Hf2ScHgN2 in P6_3/mmc by r²SCAN → average volume per atom 14.8 Å^3/atom
HfGe7Se16(201) in P-4 by r²SCAN+rVV10 (remark: may be polar) → surface energy 0.54 J m-2
Zn5Na2S6 in P-4m2 by r²SCAN+rVV10 → bulk elastic modulus 68 GPa
AlZn4AsS4 in Cmc2_1 by r²SCAN → computed Eg 2.06 eV
Zn2La2O5 in Pnma by r²SCAN → density 6.49 g/cm^3, signed distance to the hull of all other phases (positive above) 52 meV atom⁻¹, atomisation energy per atom 5.50 eV atom⁻¹
Ta4SbSe in P4mm by r²SCAN → average volume per atom 20.0 Å^3/atom
AlNi5Co2 in P4/mmm by r²SCAN → computed Eg 0.00 eV
T′-Nd2CuO4 in I4/mmm by HSE06 (remark: 4f levels left out) → computed Eg 2.34 eV